When monoclinic BaSbAs₂ in C2/m, no. 12 (at 1 GPa) is calculated with SG4, the volume is 27 Å³/atom.